First-principles data

With DFT (r2SCAN), we obtain for Cd at the Nb position in A15 Nb3Te (1 of 24 replaced) a substitution energy of 2.59 eV. With DFT (PBEsol), we obtain for the (110) surface of MgAg2Cu [Fm-3m] (6.7 Å film) a theoretical band gap of 0.00 eV. Calculations on InCu3O2 [Cmce] with SevenNet-l3i5 (machine-learned potential) yield a volume of 15.6 Å³/atom. With HISS, we obtain for a (110) slab of Ni4Sc5Mg [P4/mmm] (6.7 Å thin film) (remark: doubtful) a density of states within about 0.2 eV of the Fermi level of 0.483 states/eV per atom. Calculations on Ta substituting for W in TiW2NbSe8 [P-6m2] (1 in 8) with hybrid DFT (HSE06) (remark: doubtful: it includes the strain energy of another functional's geometry) yield a substitution energy of -0.97 eV. With rVV10, we obtain for a two-dimensional structure of ordered SnSe1.5Te0.5 [Pm] (layer count 2) a cleavage energy of 0.42 J/m2. With DFT (LDA), we obtain for Al6Ga12O2N13As3 [P3] (two widely spaced dopants) (remark: doubtful: it includes the strain energy of another functional's geometry) an interaction energy of the pair (negative for attraction) of -1.929 eV. Calculations on Fe at the Rh position (4-fold site) in PtRh3La2P4 [C222] (1 of 9 replaced) with PET-OMat-S (machine-learned potential) yield a substitution energy of 0.46 eV. Calculations on AgNa2Cl3 [Immm] with DFT (PBEsol) yield a lowest optical phonon at the zone centre (negative if imaginary) of 53.97 cm⁻¹, a mean electronic relative permittivity of 3.311 and a long-wavelength refractive index (mean over directions) of 1.819. With hybrid DFT (HSE06), we obtain for the (010) surface of Ca6SeTe5 [C2/m] (19.8 Å film) a theoretical smallest direct gap of 2.154 eV. Calculations on Ta substituting for Sc in ScPdIn5 [P4/mmm] (1 in 4) with SevenNet-l3i5 (machine-learned potential) yield a substitution energy of 2.27 eV. With HSE06+BSE, we obtain for Tl2SeSO4F2 [Pm] a binding energy of the lowest direct exciton of 1.435 eV, an energy of the lowest bright exciton of 3.037 eV and a refractive index at 589 nm with excitons of 1.951.